According to rev-vdW-DF2, an ordered monolayer of the thiol C12H23F3S (R-SH → RS* + ½ H2, R = 12,12,12-trifluorododecyl) on bare (100)-oriented copper surface (1-molecule cell, 3.94 molecules/nm²) (remark: without the metal adatoms that real thiolates bind) has a number of gauche bonds in the tails of 0 per cell, a mean number of bonds to the surface of 4 per molecule and a mean bond length from the molecule's S to the surface's Cu of 2.40 Å.